Formula  Symmetry  Case  Theory  Result
RuIrSi<sub>4</sub>(11-20)  R-3m, No. 166  6.0 Å slab  PBE  surface energy 1.18 J/m²
Pd2GeSi  Pmn21  (100) surface, 7.0 Å film  PBEsol  density of states within about 0.2 eV of the Fermi level 0.353 states/eV per atom